DFT results

BeZnSi2Sb4 [I-4] / PBEsol / me* 0.36 mₑ
La2Ni3Ge [R-3m] / HSE06 (remark: doubtful: it relaxed to a cell whose proportions differ from the given one's by over 8%; without LO-TO splitting) / highest optical phonon frequency at Γ 199 cm^-1